{"compound": "PtNbHfS₆", "space_group": "P3m1", "system": "neutral Pt self-interstitial, simulation box of 36 atoms", "method": "r2SCAN+D3(BJ)", "density of states within about 0.4 eV of the Fermi level [states/eV per atom]": 0.255}
{"compound": "CaBiSe2Br", "space_group": "C2/m", "method": "r2SCAN", "volume [Å³ per atom]": 30.7}
{"compound": "HfTiZnGa", "space_group": "I-4m2", "system": "(100) surface, 8.2 Å film", "method": "r2SCAN+SOC", "surface energy [J/m²]": 1.77}
{"compound": "Heusler Co₂FeGe", "space_group": "Fm3̄m", "method": "LDA", "density of states within about 0.4 eV of the Fermi level [states/eV per atom]": 1.270, "spin polarisation near the Fermi level [%]": -65.63, "largest spin moment on one atom [μB]": 2.581}
{"compound": "Tl2InTiCl6", "space_group": "R-3", "system": "Pt substituting for Ti, 1 in 4", "method": "r2SCAN", "largest spin moment on one atom [μB]": 0.823}
{"compound": "Ga₄CdSb₄Se", "space_group": "Cm", "system": "substitutional I impurity at the Se site, substituted fraction x = 1/4", "method": "r2SCAN", "lattice constant a [Å]": 7.560, "lattice constant b [Å]": 4.392, "lattice constant c [Å]": 18.00, "mean distance from the doped site to its 4 nearest neighbours [Å]": 2.997, "change in volume per atom [%]": 2.540}
{"compound": "Ti3Nb2Al2C3", "space_group": "R-3m", "system": "neutral Ti-on-Al antisite, 40-atom cell, from the pure elements", "method": "r2SCAN", "defect formation energy [eV]": 1.14}
{"compound": "CuSi₂P₃", "space_group": "Cc", "system": "substitutional S impurity at the P site (site 3 of 3), substituted fraction x = 1/18", "method": "r2SCAN", "lattice constant a [Å]": 6.368, "lattice constant b [Å]": 11.11, "lattice constant c [Å]": 6.391, "mean distance from the doped site to its 4 nearest neighbours [Å]": 2.351, "change in volume per atom [%]": 0.005}
{"compound": "La2AgGa2", "space_group": "P4/mbm", "method": "r2SCAN+D3(BJ)", "density of states within about 0.2 eV of the Fermi level [states/eV per atom]": 0.851}
{"compound": "FeZr₆Sb₂", "space_group": "P31m", "method": "r2SCAN", "lattice constant a [Å]": 7.814, "lattice constant c [Å]": 3.618}
{"compound": "Bi₄Mg₅Sr", "space_group": "P3̄m1", "system": "neutral missing Bi atom (4-fold site), 40-atom supercell, elemental reference states", "method": "r2SCAN+D3(BJ)", "remark": "doubtful: it includes the strain energy of another functional's geometry", "defect formation energy [eV]": 3.26}
{"compound": "(1 0 0) Rh₂CaGe₂ surface", "space_group": "P4/nmm", "system": "8.4 Å slab", "method": "HSE06", "remark": "doubtful: it includes the strain energy of another functional's geometry", "surface energy [J/m²]": 1.21}
{"compound": "Zn₄Mg₂S₅Se", "space_group": "Cm", "method": "HISS", "theoretical widest gap near the Fermi level [eV]": 3.825, "theoretical gap between filled and empty levels [eV]": 3.825}
{"compound": "(112̄0) Sn₂Zn₂SrBa surface", "space_group": "P3̄m1", "system": "6.9 Å slab", "method": "optB88-vdW", "theoretical band gap [eV]": 0.00}
{"compound": "SnCu₂Zr", "space_group": "P6₃/mmc", "system": "substitutional Ta impurity at the Zr site, substituted fraction x = 1/8", "method": "TASK", "density of states within about 0.4 eV of the Fermi level [states/eV per atom]": 0.334}
{"compound": "Ti2TaMo2", "space_group": "R-3m", "system": "(0001) surface, 4.6 Å film", "method": "PBEsol", "density of states within about 0.2 eV of the Fermi level [states/eV per atom]": 0.985}
{"compound": "RuCo2Ni", "space_group": "P-6m2", "system": "(11-20) surface, 6.4 Å film", "method": "HSE06", "remark": "doubtful: the run may have ended in a false, metastable or unconverged electronic or spin state", "net moment [μB per atom]": 1.58}
{"compound": "Mo4NiCuAl10", "space_group": "Pmmm", "method": "SCAN+rVV10", "density of states within about 0.4 eV of the Fermi level [states/eV per atom]": 0.406}
{"compound": "Al₃In₂P₅", "space_group": "C2", "method": "PBEsol+D3(BJ)", "hole mass (harmonic mean over directions) [m_e]": 0.283}
{"compound": "SiBiTe₃", "space_group": "P3̄1m", "method": "r2SCAN", "remark": "doubtful: it includes the strain energy of another functional's geometry", "energy of formation [eV per atom]": -0.23}
{"compound": "NiNb₅", "system": "thin (010)-oriented layer, approx. thickness: 13 Å, orientation: {110} (parent cubic basis), substitution: Ta for outermost Nb", "method": "r2SCAN", "density of states within about 0.2 eV of the Fermi level [states/eV per atom]": 1.143}
{"compound": "Au8In", "space_group": "C2/m", "system": "(100) surface, 4.3 Å film", "method": "HSE06", "remark": "doubtful", "work function [eV]": 4.95}
{"compound": "PdNiSn2", "space_group": "P-3m1", "system": "(10-10) surface, 6.9 Å film", "method": "PBEsol", "work function [eV]": 4.26}
{"compound": "Pt₂B", "space_group": "P6₃/mmc", "system": "substitutional Ta impurity at the Pt site, substituted fraction x = 1/16", "method": "PBEsol", "substitution energy [eV]": -0.32}